DFT results

NiCl2(10-14), reaction Ni* + 2 Cl* + 2 H(Me2amd)(g) → Ni vacancy + Ni(Me2amd)2(g) + 2 HCl(g) (Me2amd = N,N'-dimethylacetamidinate) at a top Ni atom (originally bonded to 5 Cl), 1.44 nm^2 surface supercell
functional: RPBE//r2SCAN+rVV10
remark: r2SCAN+rVV10 missed its lab check on which materials etch; its electronic state is in doubt
net reaction energy per atom removed: 1.91 eV

cubic yttria, O vacancy defect adjacent to substitutional Si on the Y site, ground-state configuration in each charge state
functional: r2SCAN
remark: not checked against measurements
relaxation volume ΔV_rel of the +3 charge state, Fermi energy at the valence band edge: -9.3 Å^3
V_rel (q = +3, EF = CBM): 3.8 Å^3
minimum dE_f/dε over defect orientations for biaxial tensile strain in the (001) plane, q = +3, EF at the VBM: 72 meV/%
maximum dE_f/dε over defect orientations for biaxial tensile strain in the (001) plane, q = +3, EF at the VBM: 96 meV/%
rate of change of the formation energy with uniaxial-stress tensile strain along [110], q = +3, Fermi energy at the valence band edge, lowest value over orientations: -21 meV/%
maximum strain derivative of the defect formation energy over orientations, uniaxial tension along [110], charge state +3, Fermi level at the VBM: 99 meV/%